We ran PBEsol+DMFT on BaMoPO₆ [#149] and found that its maximum long-time d-shell magnetic moment in the paramagnetic phase is 0.907 μB and its maximum instantaneous local moment of a d shell is 1.652 μB.

We ran r2SCAN on RbBaCl₃ [#127] and found that its electron effective mass is 0.47 m_e.

When Fe₆CdSi [#166] (treated as non-magnetic) is calculated with PBEsol, the cell length a is 3.923 Å, the calculated density is 8.672 g/cc and the average nearest-neighbor distance ⟨dNN⟩ is 2.322 Å.

We ran PBEsol on SnO₂ [#14] and found that its ⟨dNN⟩ (Sn site, 4-fold coordination) is 2.016 Å.

We ran v2-sregTM on BaMgBi₂ [#139] and found that its calculated Eg is 0.0 eV.

We ran CHGNet 0.3.0 (machine-learned potential) on LuNi2TaO6 [R3] (remark: without LO-TO splitting) and found that its maximum zone-center phonon frequency (no LO-TO splitting) is 685 1/cm.

When C₃H₅NS₂ [#2] (under 6 GPa) is calculated with PBE0, the calculated minimum vertical band gap is 4.106 eV.

When Zr2V4TaMoGe4 [I4mm] is calculated with HSE06, the near-Fermi-level density of states (DOS, window half-width ≈ 0.4 eV) is 0.327 states/eV per atom.

When CaSrP₂Te₃Se₃ [#1] is calculated with rev-vdW-DF2, the E_f is -0.7 eV per atom.

We ran r²SCANh on Mg₂CdZnS₄ [#156] (P3m1-type order, 40% pairs of dissimilar atoms) and found that its calculated Eg is 3.1 eV.

When In₃GaAs₂Sb₂ [#38] (under biaxial strain of -2% in the (010) plane) is calculated with r2SCAN, the longest In bond length in the first coordination shell is 2.776 Å and the strain perpendicular to the (010) plane is 1.394 %.

When ScMnCl₅ [#15] (90° spin spiral) is calculated with HSEsol, the maximum atom-resolved spin moment is 4.275 μB and the ΔE vs. the calculation with initially parallel spins is -0.869 meV per Mn atom.